DFT results

Calculations on BaNiSn2 [R-3m, rhombohedral] with PET-OMat-S (machine-learned potential) yield a volume of 27.6 Å³/atom.
Calculations on LaLuO3 [P-6m2, hexagonal] with optB88-vdW yield a volume of 20.1 Å³/atom.
Calculations on CuC4NH3I [P-1] with rev-vdW-DF2 yield a volume of 12.7 Å³/atom.
With r2SCAN meta-GGA, we obtain for Cd2Hg2ZnTe5 [I-4m2] a volume of 33.9 Å³/atom.
With MACE-MPA-0 (machine-learned potential), we obtain for Hf3Pt2NiAl3 [P-62m] a volume of 17.0 Å³/atom.
Calculations on Co2NiSi3 [P-3m1, trigonal] with r2SCAN meta-GGA yield a volume of 10.5 Å³/atom.
With r2SCAN meta-GGA, we obtain for Cu4AlGa2BS8 [C2] a volume of 17.3 Å³/atom.
Calculations on Cd2Pb3Sn3S8 [Pmm2] with DFT (PBEsol) yield a volume of 23.3 Å³/atom.
Calculations on Ti6Si2CF6 [P-31m, trigonal] with r2SCAN+D3(BJ) yield a volume of 13.8 Å³/atom.
Calculations on Ti2Ru6C [Fm-3m] with MS-B86bl yield a volume of 13.2 Å³/atom.
With MACE-MPA-0 (machine-learned potential), we obtain for Zn6SiGe2O12 [P1] a volume of 13.6 Å³/atom.
With r2SCAN meta-GGA, we obtain for PrSn2 [Cmmm, orthorhombic] a volume of 27.7 Å³/atom.